Computed values

Task: estimate the DFT-r2SCAN result for trinickel silicide in No. 221 (Cu₃Au-type, simple shear on the (111) plane in the [11-2] direction, other stress components relaxed) (remark: past the first instability in r2SCAN).
Answer: distance between the Ni-Si neighbours that the load stretches most (at 21% shear strain) 2.722 Å